First-principles data

We ran PBEsol on In on the Ge site (In_Ge) in a sheet of GeS2 (dopant: In, 8.33%) and found that its height between the outermost atoms is 3.148 Å, its mean distance from the doped site to its 4 nearest neighbours is 2.467 Å and its change in area per atom is 0.599 %.
We ran PBEsol on Sn substituting for Sb in a sheet of InSbSe2Te (25% Sn) and found that its height between the outermost atoms is 6.850 Å, its mean distance from the doped site to its 6 nearest neighbours is 2.929 Å and its change in area per atom is -0.735 %.
When S on the As site (S_As) (3-fold site) in a sheet of As2Te3 (dopant: S, 12.5%) is calculated with PBE, the height between the outermost atoms is 6.334 Å, the mean distance from the doped site to its 3 nearest neighbours is 2.694 Å and the change in area per atom is 0.378 %.
We ran PBE on a neutral vacancy on the Ge sublattice (V_Ge) (next to 2 S and 1 Se) in a sheet of Ge2SSe (32 atoms/cell) and found that its height between the outermost atoms is 2.873 Å, its mean outward shift of the defect site's first shell of neighbours is 0.319 Å and its largest shift of a host atom is 0.354 Å.
We ran PBE on neutral Te on the Se site (Te_Se) in a sheet of WSeTe (36 atoms/cell) and found that its height between the outermost atoms is 3.755 Å, its mean outward shift of the defect site's first shell of neighbours is 0.022 Å and its largest shift of a host atom is 0.085 Å.
We ran PBE on a (111) slab of CaF2 (thickness of about 13 Å, with substitution of the outermost F by H) and found that its height between the outermost atoms is 11.22 Å and its distance from a replaced site to the nearest atom of the rest of the film is 2.403 Å.
When a (001) slab of Rb2CaH4 (thickness of about 15 Å, with substitution of the outermost H by Cl) is calculated with PBEsol, the height between the outermost atoms is 12.74 Å and the distance from a replaced site to the nearest atom of the rest of the film is 2.738 Å.
We ran PBEsol on Nb on the Mo site (Nb_Mo) in a sheet of MoSe2 (dopant: Nb, 14.3%) and found that its height between the outermost atoms is 3.354 Å, its mean distance from the doped site to its 6 nearest neighbours is 2.561 Å and its change in area per atom is 0.989 %.
We ran PBE on a neutral Ga-on-S antisite in a sheet of GaS (36-atom cell) and found that its height between the outermost atoms is 4.773 Å, its mean outward shift of the defect site's first shell of neighbours is 0.209 Å and its largest shift of a host atom is 0.241 Å.
We ran PBEsol on neutral Se on the Ti site (Se_Ti) in a sheet of TiSe2 (36 atoms/cell) and found that its height between the outermost atoms is 3.140 Å, its mean outward shift of the defect site's first shell of neighbours is 0.038 Å and its largest shift of a host atom is 0.067 Å.
We ran PBE on a neutral vacancy on the Pt sublattice (V_Pt) in a sheet of PtSe2 (36 atoms/cell) and found that its height between the outermost atoms is 3.678 Å, its mean outward shift of the defect site's first shell of neighbours is -0.096 Å and its largest shift of a host atom is 0.651 Å.
We ran r2SCAN on As substituting for Te in a sheet of MoTe2 (4.17% As) and found that its height between the outermost atoms is 3.716 Å, its mean distance from the doped site to its 3 nearest neighbours is 2.564 Å and its change in area per atom is -0.787 %.
When La on the Sr site (La_Sr) in a sheet of Sr2CuO2I2 (dopant: La, 12.5%) is calculated with PBE, the height between the outermost atoms is 6.897 Å, the mean distance from the doped site to its 4 nearest neighbours is 2.446 Å and the change in area per atom is 0.957 %.
When Sb on the Sn site (Sb_Sn) in a sheet of TiSnSe4 (dopant: Sb, 25%) is calculated with PBEsol, the height between the outermost atoms is 3.177 Å, the mean distance from the doped site to its 6 nearest neighbours is 2.717 Å and the change in area per atom is 0.462 %.
When As on the S site (As_S) in a sheet of ZrS2 (in-plane strain ε_xx = ε_yy = +1%, 12.5% As) is calculated with PBE, the height between the outermost atoms is 3.118 Å, the mean distance from the doped site to its 3 nearest neighbours is 2.734 Å and the change in area per atom is 0.000 %.
When a neutral vacancy on the Se sublattice (V_Se) in a sheet of GeSb2SeTe3 (28 atoms/cell) is calculated with PBEsol, the height between the outermost atoms is 10.57 Å, the mean outward shift of the defect site's first shell of neighbours is -0.066 Å and the largest shift of a host atom is 0.192 Å.